DFT results

TaMo3Se8 in Pm, sheet, 1 layer by rVV10 -> cleavage energy 0.50 J/m2
Ca2I6Pb in P-31m, No. 162, sheet, 2 layers thick by HSE06+D3 -> cleavage energy 0.12 J/m2
MoS10Ta2W2 in Cm, No. 8, sheet, 2 layers thick by rVV10 -> cleavage energy 0.50 J/m2
Br6CuRu in C2/m, No. 12, sheet, 1-layer by rVV10 -> cleavage energy 0.35 J/m2